First-principles data

[r2SCAN+rVV10] tin monoxide (SnO) (Cmce), (111)-oriented surface, outermost layer SnO, subsurface O: surface energy σ = 0.29 J m-2
[DFT (r2SCAN)] (001)-oriented CeCo₂Ge₂ surface (I4/mmm), outermost layer a half-occupied layer of Ce, subsurface Ge: surface energy σ = 1.40 J m-2
[DFT (r2SCAN)] (101̄1)-oriented CeB₂C surface (R3̄m), outermost layer a half-occupied layer of B₂C, subsurface Ce: surface energy σ = 1.83 J m-2
[DFT (r2SCAN)] (112)-oriented TiRhPtIn surface (I4̄m2), outermost layer TiRhPtIn, subsurface TiRhPtIn: surface energy σ = 1.44 J m-2
[DFT (r2SCAN)] (001)-oriented Ca₃Ag₃Al surface (C2/m), outermost layer CaAg, subsurface Ca: surface energy σ = 0.72 J m-2
[DFT (r2SCAN)] (010)-oriented Gd₂IrO₆ surface (P2₁2₁2₁), outermost layer Gd, subsurface O: surface energy σ = 1.20 J m-2
[r2SCAN+rVV10] NaH2AsO4·H2O (P21/m), (100) surface, ending in half a plane of Na over 2 O: surface energy σ = 0.41 J m-2
[DFT (r2SCAN)] (111)-oriented cubic strontium ferromolybdate surface, outermost layer a half-occupied layer of Fe, subsurface SrO₃: surface energy σ = 1.19 J m-2